Simulation summary

Calculations on monoclinic TcW$_2$AsSe$_5$ [Cm, #8] with optB86b-vdW yield a computed energy gap of 0.80 eV.